First-principles data

RPBE//rev-vdW-DF2 run on COOH adsorbed on Ru(10-15) precovered with 1.2 dmbd per nm², 1.69 nm² cell, dmbd: 2,3-dimethylbutadiene (remark: the same calculation in rev-vdW-DF2 missed its lab check on clean surfaces; the clean surface's cell may differ in width) finished: shift in adsorption energy vs. the clean surface (positive if weaker) = 0.04 eV
optB88-vdW//rev-vdW-DF2 run on AlH3(N(CH3)3) adsorbed on Mo(110) precovered with 10.7 F per nm², 1.12 nm² cell (remark: the same calculation in rev-vdW-DF2 missed its lab check on clean surfaces; the layer rearranges into a higher form than its reference, and a lower one may exist; an adsorbed state may be short-lived; it may split as it lands; the layer has a lower arrangement that the search missed) finished: shift in adsorption energy vs. the clean surface (positive if weaker) = 0.18 eV